Formula & Symmetry & Case & Functional & Result \\
\hline
Ga$_4$AlN$_4$Sb & #44 & - & hybrid DFT (HSE06) & density of electronic states g(E) within roughly 0.4 eV on either side of the Fermi level 0.103 states/eV per atom \\
ordered MoS$_{0.5}$Se$_{1.25}$Te$_{0.25}$ & #156 & lattice fixed to that of Ti$_4$S$_2$Se$_5$Te & v2-sregTM & density of electronic states g(E) within roughly 0.4 eV on either side of the Fermi level 0.694 states/eV per atom \\
VTa$_4$HfC$_6$ & #164 & - & WC & density of electronic states g(E) within roughly 0.4 eV on either side of the Fermi level 0.356 states/eV per atom \\
Co$_5$AlIn$_2$ & #139 & - & hybrid DFT (HSE06) & density of electronic states g(E) within roughly 0.4 eV on either side of the Fermi level 0.300 states/eV per atom; spin polarisation of the electronic states near the Fermi level -35.00 %; largest atomic spin magnetic moment 2.138 Bohr magnetons \\